DFT results

r2SCAN on HSE06 geometries gives the Al_Zr-W_Hf complex in ordered Hf0.5Zr0.5O2 in #7 (polar orthorhombic phase, Hf and Zr in alternate (001) planes, charge 0, spin 1/2, about C1 symmetry, nucleus: O with 1 W at 1.91 Å, 1 Hf at 2.23 Å and 1 Zr at 2.23 Å, 1.91 Å from the atom with the most spin) (remark: in a test radical the isotropic part was over 25% off the all-electron value) an isotropic ¹⁷O hyperfine coupling a of -1.85 MHz and an axial ¹⁷O hyperfine coupling b (A∥ = a + 2b) of -5.61 MHz.
HISS gives fluorine interstitial (F_i) in amorphous In-Zn oxide with In:Zn = 2:1 (at a site where it rests at charge -1 as a fluoride ion, with F bonded to Zn at 2.07 Å, In at 2.12 Å, Zn at 2.49 Å, Fermi level at the conduction band minimum, against ½F2) (remark: a learned potential made the glass; not checked against measurements; one site in one model; includes a lasting rearrangement of the glass) a formation energy (charge -1) of -3.69 eV.
B2GP-PLYP-D3(BJ)//ωB97X-D3(BJ) predicts that the gas-phase dissociative ionization e⁻ + CoCp(CO)(NMe3) → CoCp(NMe3)⁺ + CO + 2 e⁻ (remark: not checked against measurements; a ground state's spin is unsure; spin-contaminated) has a thermochemical threshold energy at 0 K of 6.46 eV.
r2SCAN+rVV10//rev-vdW-DF2 predicts that the reaction (CH3)2NNH2* → N(CH3)2* + NH2* on Ru(0001) precovered with 2.5 acac per nm² (1.59 nm² cell, acac: acetylacetonate) (remark: the same calculation in rev-vdW-DF2 missed its lab check on clean surfaces' barriers; the clean surface's cell may differ in width) has an energy of the transition state less that on the clean surface, both relative to the gas of 0.94 eV.
HISS predicts that oxygen vacancy near the a-ZrO2/a-Al2O3 interface (5.2 Å into the amorphous Al2O3 from interface 1, at a site bonded to 3 Al, Fermi level at the VBM of amorphous ZrO2, against O2 molecules) (remark: one site in one model; a nearby site is lower; a lower state of another sort isn't counted; a lower structure may be missing; not checked against measurements) has a formation energy (charge +2) of 0.76 eV.
DFT (r2SCAN) predicts that an O atom (bonded to 1 In and 3 Zn; to 2 In and 2 Zn without the defect; 2.31 Å from the defect) at an O vacancy holding two H (charge +2; as one H on metal and a hydroxyl; the missing O was bonded to 4 Zn; nearest metals Zn at 1.9 Å, Zn at 1.9 Å, Zn at 2.0 Å, Zn at 2.0 Å and Ga at 3.6 Å) in amorphous In-Ga-Zn oxide (In:Ga:Zn = 5:1:6) (remark: not checked against measurements; a learned potential made the glass; without the cell's charged background, about 0.2 eV higher per unit of positive charge; with the core hole its sign may differ) has an initial-state O 1s binding-energy shift (relative to its element's mean in the defect-free film) of 0.41 eV and an initial-state O 1s binding-energy shift (relative to the same atom without the defect) of 0.54 eV.
r2SCAN+rVV10 predicts that the band of the antisymmetric deformation of CH3 bonded to N (the lower in wavenumber of 2 such; 2 modes per cell) at the reacting site after the step Si-H* + Hf(NEtMe)4 → Si-Hf(NEtMe)3* + HNEtMe on Si0.5Ge0.5(100)-(2×1):H (one H bonded to each dimer atom) (1.2 nm² cell) (remark: not checked against measurements; one random arrangement of the alloy; the product may have lower forms) has an infrared intensity (per cell, field normal to the surface) of 2.6 km/mol.
DFT (r2SCAN) gives Al on Ga's site next to a vacancy of Ga in wurtzite GaN in P63mc (charge -3, C1 symmetry, atom: the defect's Al, with 4 N as neighbours) a single-atom (Einstein) wavenumber (stiffest axis, with all other atoms held) of 538 cm-1, a single-atom (Einstein) wavenumber (middle axis, with all other atoms held) of 450 cm-1 and a single-atom (Einstein) wavenumber (softest axis, with all other atoms held) of 424 cm-1.